Simulation summary

* willemite-II Si3N4 (I-43d), +1.6% uniaxial strain along [001]: PET-MAD-S 1.6+D3(BJ) (machine-learned potential) energy relative to the unstrained cell 1.788 meV/atom, uniaxial stress, positive in tension 3.854 GPa
* BSb, freestanding sheet, +1.2% in-plane biaxial strain: PET-MAD-S 1.6 (machine-learned potential) energy relative to the unstrained cell 7.092 meV/atom, mean in-plane stress, positive in tension 1.539 N/m
* trigonal Fe3Co2Mn (P-3m1), (0001) plane strained biaxially by +1%: MEAM (force field) energy relative to the unstrained cell 2.983 meV/atom, mean in-plane stress, positive in tension 4.027 GPa
* tetragonal BaSrHf2O6 (P4/mmm), +1% uniaxial deformation along [001], cell otherwise fixed: PBE energy relative to the unstrained cell 1.271 meV/atom, uniaxial stress, positive in tension 3.089 GPa
* monoclinic YCuSe2 (P21/c), (100) plane strained biaxially by +3%: PET-OMat-S+D3(BJ) (machine-learned potential) energy relative to the unstrained cell 13.14 meV/atom, mean in-plane stress, positive in tension 3.291 GPa
* hexagonal La2O3 (P6/mmm), (0001) plane strained biaxially by -1%: r2SCAN energy relative to the unstrained cell 2.822 meV/atom, mean in-plane stress, positive in tension -1.767 GPa
* Y2O3 (P21/m), +1.5% biaxial strain in the (010) plane, other dimensions held: MACE-MPA-0 (machine-learned potential) energy relative to the unstrained cell 6.796 meV/atom, mean in-plane stress, positive in tension 4.961 GPa
* orthorhombic BaTeSe (Fmmm), (010) plane strained biaxially by +0.5%: PET-OMat-S (machine-learned potential) energy relative to the unstrained cell 0.427 meV/atom, mean in-plane stress, positive in tension 0.374 GPa
* hexagonal NbCrSe2 (P-6m2), (10-10) plane strained biaxially by +2%: MACE-MPA-0 (machine-learned potential) (remark: not the ground state) energy relative to the unstrained cell 10.70 meV/atom, mean in-plane stress, positive in tension 3.696 GPa
* monoclinic BiSb3Se4Te2 (Pm), (001) plane strained biaxially by +2.4%: r2SCAN+D3(BJ) energy relative to the unstrained cell 7.462 meV/atom, mean in-plane stress, positive in tension 1.627 GPa
* trigonal Nb3VC2 (P3m1), +3.6% shear, axes [0001] and [11-20]: PBE energy relative to the unstrained cell 1.411 meV/atom, shear stress 1.446 GPa
* cubic K2MoCl6 (Fm-3m), +2.25% (111) biaxial strain, out-of-plane dimension fixed: PET-OMat-S (machine-learned potential) energy relative to the unstrained cell 2.268 meV/atom, mean in-plane stress, positive in tension 0.538 GPa
* tetragonal SnGeTe2 (P4/mmm), +3% (001) biaxial strain, out-of-plane dimension fixed: PBE energy relative to the unstrained cell 18.85 meV/atom, mean in-plane stress, positive in tension 3.195 GPa
* trigonal Sn3S4Se2 (P3m1), (0001) plane strained biaxially by +1.2%: LAK (remark: doubtful: it includes the strain energy of another functional's geometry) energy relative to the unstrained cell -2.975 meV/atom
* rhombohedral InSe (R3m), (0001) plane strained biaxially by +0.75%: CHGNet 0.3.0+D3(BJ) (machine-learned potential) energy relative to the unstrained cell 0.469 meV/atom, mean in-plane stress, positive in tension 0.298 GPa
* Ga4AlP5 (Imm2), -1% biaxial strain in the (010) plane: GFN1-xTB (tight binding) energy relative to the unstrained cell 2.015 meV/atom, mean in-plane stress, positive in tension -1.464 GPa